DFT results

The (311) surface plane of Gd2ZnO4 (space group C2/m) (Gd2ZnO termination above 3 O) was studied in r2SCAN, where its surface energy per unit area equals 0.93 J/m².